Calculated properties

Task: estimate the BLYP result for La$_2$NBi(100) (P4/nmm) (9.5 Å thick).
Answer: IP 2.29 eV